Simulation summary

PBEsol predicts that rhombohedral SiSn (space group R-3m) has a calculated lowest direct band-gap energy E<sub>dir</sub> of 0.426 eV.